crystal, symmetry, system, method, remark, result
CsCl-type CaCd, -, -, rSCAN, -, "near-Fermi-level density of states (DOS, window half-width ≈ 0.2 eV) 0.598 states/eV per atom; average Fermi velocity 7.872 10⁵ m/s"
TiPtCoAl, P4mm, -, DFT-r2SCAN, -, "near-Fermi-level density of states (DOS, window half-width ≈ 0.2 eV) 0.764 states/eV per atom; average Fermi velocity 3.221 10⁵ m/s; ħω_p (directional average) 4.283 eV; basal-plane Drude plasma energy ħω_p 4.940 eV; c-axis unscreened plasma energy 2.497 eV; ρ × λ (directional average) 10.20 10⁻¹⁶ Ω m²"
cubic zirconium carbide, -, -, DFT-PBEsol, -, "near-Fermi-level density of states (DOS, window half-width ≈ 0.2 eV) 0.153 states/eV per atom; average Fermi velocity 5.603 10⁵ m/s; ħω_p (directional average) 3.192 eV; ρ × λ (directional average) 31.21 10⁻¹⁶ Ω m²"
Sn2O, P-3m1, -, DFT-PBE, -, "near-Fermi-level density of states (DOS, window half-width ≈ 0.2 eV) 0.428 states/eV per atom; average Fermi velocity 9.202 10⁵ m/s"
fluorite-type AuGa₂, -, uniaxial strain ε = +3% along [001], DFT-PBE, -, "near-Fermi-level density of states (DOS, window half-width ≈ 0.2 eV) 0.332 states/eV per atom; average Fermi velocity 10.96 10⁵ m/s; E_strain 1.576 meV per atom; applied uniaxial stress (σ > 0 for tension) 0.925 GPa"
Li₂AuSn, F4̄3m, at 16 GPa, WC, -, "near-Fermi-level density of states (DOS, window half-width ≈ 0.2 eV) 0.215 states/eV per atom; average Fermi velocity 11.55 10⁵ m/s"
CsCl-type IrAl, -, -, AM05, doubtful, "near-Fermi-level density of states (DOS, window half-width ≈ 0.2 eV) 0.230 states/eV per atom"
NbTaMo₂, Fm3̄m, at the lattice parameters of NbWMo₂, DFT-PBEsol, -, "near-Fermi-level density of states (DOS, window half-width ≈ 0.2 eV) 0.565 states/eV per atom; ħω_p (directional average) 8.514 eV; ρ × λ (directional average) 6.275 10⁻¹⁶ Ω m²"
IrAgCu₂, P3m1, -, DFT-PBEsol, -, "near-Fermi-level density of states (DOS, window half-width ≈ 0.2 eV) 0.656 states/eV per atom; average Fermi velocity 4.907 10⁵ m/s; G_H 67.01 GPa; polycrystalline Young's modulus (Hill) 180.4 GPa; elastic stiffness constant C11 335.2 GPa; elastic stiffness constant C12 173.8 GPa"
WMoC, R3m, -, DFT-r2SCAN, -, "near-Fermi-level density of states (DOS, window half-width ≈ 0.2 eV) 0.460 states/eV per atom; average Fermi velocity 6.044 10⁵ m/s"
TiCu, P4/mmm, at the lattice parameters of TiAl, DFT-r2SCAN, -, "near-Fermi-level density of states (DOS, window half-width ≈ 0.2 eV) 0.872 states/eV per atom; average Fermi velocity 4.367 10⁵ m/s; spin polarisation in the vicinity of the Fermi level 14.72 %"
GaAl₂AsN₄, I4̄2m, -, DFT-PBEsol, -, "near-Fermi-level density of states (DOS, window half-width ≈ 0.2 eV) 0.120 states/eV per atom"
AuAg, P4/mmm, -, DFT-PBE, -, "near-Fermi-level density of states (DOS, window half-width ≈ 0.2 eV) 0.236 states/eV per atom; average Fermi velocity 12.00 10⁵ m/s"
Sn₂ZnO₃, P3̄m1, -, DFT-r2SCAN, -, "near-Fermi-level density of states (DOS, window half-width ≈ 0.2 eV) 0.127 states/eV per atom"
hexagonal vanadium diboride, -, -, DFT-PBE, -, "near-Fermi-level density of states (DOS, window half-width ≈ 0.2 eV) 0.419 states/eV per atom; average Fermi velocity 4.775 10⁵ m/s"
B2 RuAl, Pm-3m, +0.8% uniaxial strain along [110], DFT-r2SCAN, -, "near-Fermi-level density of states (DOS, window half-width ≈ 0.2 eV) 0.750 states/eV per atom; average Fermi velocity 5.825 10⁵ m/s; ħω_p (directional average) 8.001 eV; ρ × λ (directional average) 5.579 10⁻¹⁶ Ω m²; E_strain 0.823 meV per atom; applied uniaxial stress (σ > 0 for tension) 2.471 GPa"